First-principles data

Formula; Space group; System; Functional; Remark; Result; experiment
orthorhombic MnTe (manganese monotelluride); Cmcm, no. 63; +1.2% strain applied along the [010] axis; rev-vdW-DF2; -; "density of states within about 0.4 eV of the Fermi energy 0.734 states/eV per atom; max. atomic spin moment ms 3.435 Bohr magnetons"; unstrained MnTe (NiAs type, P63/mmc): ordered moment 5 μB (for Mn)
Ba2PbSn3O9; P4/mmm; at 2.5 GPa; DFT-r2SCAN; -; me* 0.24 m_e; -
trigonal Mn₅Sb₃O₁₄; P31m, no. 157; -; PBE+U; -; net magnetization 0.73 μ_B/atom; -
trigonal NiCu₇In₄; P3̄m1, no. 164; -; WC; -; density of states within about 0.4 eV of the Fermi energy 0.269 states/eV per atom; -
tetragonal Sr₂TiNbO₆; P4/mmm, no. 123; -; DFT-PBE; -; "C33 327.7 GPa; C44 85.11 GPa"; -
orthorhombic TaTi₂PtSi₄; Pmmm, no. 47; -; DFT-PBE; -; cell volume per atom 15.1 Å^3/atom; -
orthorhombic AuAg₂Sn₃; Fmm2, no. 42; -; DFT-PBE; doubtful; density of states within about 0.2 eV of the Fermi energy 0.368 states/eV per atom; -
tetragonal RbPbI₂Br; P4/mmm, no. 123; -; DFT-PBEsol; without LO-TO splitting; maximum zone-center phonon frequency (no LO-TO splitting) 102 1/cm; -
tetragonal ordered Hf₀.₇₅Zr₀.₂₅SiS; I4mm, no. 107; (100) in-plane biaxial strain of -1.6%; CHGNet 0.3.0+D3(BJ) (machine-learned potential); -; cell volume per atom 16.2 Å^3/atom; -
orthorhombic MnCoPtNi; Pmmm, no. 47; (001) in-plane biaxial strain of +3%; DFT-r2SCAN; -; "density of states within about 0.2 eV of the Fermi energy 0.522 states/eV per atom; mean Fermi speed 5.082 10⁵ m/s; spin polarization near EF -32.28 %; max. atomic spin moment ms 3.838 Bohr magnetons"; -
cubic Lu₂CoZrO₆; Fm3̄m, no. 225; -; MACE-MPA-0 (machine-learned potential); -; cell volume per atom 12.0 Å^3/atom; -
tetragonal Cu₂HgSiTe₄; I4̄, no. 82; -; PET-MAD-S 1.6 (machine-learned potential); -; incompressibility 53 GPa; -